First-principles data

formula & case & method & remark & metastable transition level (−3/−4) above E$_v$ [eV] & metastable transition level (−3/−4) below E$_c$ [eV] \\
\hline
monoclinic HfO$_2$ & vacancy–zirconium defect pair (V$_{\mathrm{Hf}}$–Zr$_{\mathrm{Hf}}$) & HSE & Zr_Hf–v_Hf(-4) may not be converged & 1.86 & 3.83 \\